First-principles data

Crystal  System  Theory  Remark  Quadrupole coupling C_Q of ¹⁷O [MHz]
low-density amorphous InGaZnO4 (4.75 g/cm³)  O atom (bonded to 2 In, 1 Ga and 1 Zn; 3.42 Å from the defect) at an O vacancy (charge +2; the missing O was bonded to 1 In, 1 Ga and 1 Zn; nearest metals Zn at 1.7 Å, In at 2.3 Å, Ga at 2.3 Å, Ga at 3.3 Å and Zn at 3.5 Å)  LAK on r2SCAN geometries  such values missed their lab check; a learned potential made the glass  2.84